With HSE06 + spin-orbit coupling, we obtain for holes in m-ZrO2 a Seebeck coefficient at 900 K (doping 1e+18 per cm³) of 786 μV/K, a Seebeck coefficient at 900 K (doping 1e+19 per cm³) of 587 μV/K, a Seebeck coefficient at 900 K (doping 1e+20 per cm³) of 389 μV/K and a Seebeck coefficient at 900 K (doping 1e+21 per cm³) of 192 μV/K.
Calculations on electrons in BaCu2GeSeS3 (P1) with r²SCAN + spin-orbit coupling (remark: The undoped crystal's own electrons and holes change the coefficient by 10 μV/K or more up to 10¹⁸ per cm³ at 900 K, and the second set's often at heavier doping and lower temperature too. Those values hang on the gap, and on giving electrons and holes the same relaxation time. r2SCAN usually makes a gap too narrow. HSE06 gives these bands a gap of 1.60 eV) yield a Seebeck coefficient at 900 K (doping 1e+18 per cm³) of -445 μV/K, a Seebeck coefficient at 900 K (doping 1e+19 per cm³) of -343 μV/K, a Seebeck coefficient at 900 K (doping 1e+20 per cm³) of -163 μV/K and a Seebeck coefficient at 900 K (doping 1e+21 per cm³) of -67 μV/K.
Calculations on electrons in BaSb2O6 (P-31m) with HSE06 + spin-orbit coupling yield a Seebeck coefficient at 900 K (doping 1e+18 per cm³) of -531 μV/K, a Seebeck coefficient at 900 K (doping 1e+19 per cm³) of -335 μV/K and a Seebeck coefficient at 900 K (doping 1e+20 per cm³) of -154 μV/K.
With r²SCAN + spin-orbit coupling, we obtain for electrons in Ba2LaAg5Se6 (C2/m) a Seebeck coefficient at 900 K (doping 1e+18 per cm³) of -617 μV/K, a Seebeck coefficient at 900 K (doping 1e+19 per cm³) of -419 μV/K, a Seebeck coefficient at 900 K (doping 1e+20 per cm³) of -224 μV/K and a Seebeck coefficient at 900 K (doping 1e+21 per cm³) of -65 μV/K.
Calculations on electrons in Na2PdP2O7 (C2/c) with r²SCAN + spin-orbit coupling (remark: The electrons are so heavy that they may hop rather than move in bands, which the calculation assumes) yield a Seebeck coefficient at 900 K (doping 1e+18 per cm³) of -774 μV/K, a Seebeck coefficient at 900 K (doping 1e+19 per cm³) of -575 μV/K, a Seebeck coefficient at 900 K (doping 1e+20 per cm³) of -376 μV/K and a Seebeck coefficient at 900 K (doping 1e+21 per cm³) of -172 μV/K.
Calculations on electrons in SnZnCu2Te3Se (#8) with HSE06 + spin-orbit coupling yield a Seebeck coefficient at 900 K (doping 1e+18 per cm³) of -95 μV/K, a Seebeck coefficient at 900 K (doping 1e+19 per cm³) of -208 μV/K and a Seebeck coefficient at 900 K (doping 1e+20 per cm³) of -142 μV/K.
Calculations on holes in V2ScBiO8 (#164) with HSE06 + spin-orbit coupling yield a Seebeck coefficient at 900 K (doping 1e+18 per cm³) of 773 μV/K, a Seebeck coefficient at 900 K (doping 1e+19 per cm³) of 574 μV/K, a Seebeck coefficient at 900 K (doping 1e+20 per cm³) of 376 μV/K and a Seebeck coefficient at 900 K (doping 1e+21 per cm³) of 178 μV/K.
With r²SCAN + spin-orbit coupling, we obtain for electrons in NbAlO4 (#12) a Seebeck coefficient at 900 K (doping 1e+18 per cm³) of -753 μV/K, a Seebeck coefficient at 900 K (doping 1e+19 per cm³) of -554 μV/K, a Seebeck coefficient at 900 K (doping 1e+20 per cm³) of -357 μV/K and a Seebeck coefficient at 900 K (doping 1e+21 per cm³) of -168 μV/K.
With HSE06 + spin-orbit coupling, we obtain for electrons in TaRhSr4O8 (#65) a Seebeck coefficient at 900 K (doping 1e+18 per cm³) of -613 μV/K, a Seebeck coefficient at 900 K (doping 1e+19 per cm³) of -415 μV/K, a Seebeck coefficient at 900 K (doping 1e+20 per cm³) of -220 μV/K and a Seebeck coefficient at 900 K (doping 1e+21 per cm³) of -86 μV/K.
With HSE06 + spin-orbit coupling, we obtain for holes in Ca5GeSe6 (#12) a Seebeck coefficient at 900 K (doping 1e+18 per cm³) of 758 μV/K, a Seebeck coefficient at 900 K (doping 1e+19 per cm³) of 560 μV/K, a Seebeck coefficient at 900 K (doping 1e+20 per cm³) of 362 μV/K and a Seebeck coefficient at 900 K (doping 1e+21 per cm³) of 165 μV/K.
With r²SCAN + spin-orbit coupling, we obtain for holes in Cs4PbCl6 (R-3c) (remark: The holes are so heavy that they may hop rather than move in bands, which the calculation assumes) a Seebeck coefficient at 900 K (doping 1e+18 per cm³) of 760 μV/K, a Seebeck coefficient at 900 K (doping 1e+19 per cm³) of 562 μV/K, a Seebeck coefficient at 900 K (doping 1e+20 per cm³) of 362 μV/K and a Seebeck coefficient at 900 K (doping 1e+21 per cm³) of 150 μV/K.
Calculations on electrons in AlPS4 (I222) with HSE06 + spin-orbit coupling yield a Seebeck coefficient at 900 K (doping 1e+18 per cm³) of -662 μV/K, a Seebeck coefficient at 900 K (doping 1e+19 per cm³) of -464 μV/K, a Seebeck coefficient at 900 K (doping 1e+20 per cm³) of -271 μV/K and a Seebeck coefficient at 900 K (doping 1e+21 per cm³) of -113 μV/K.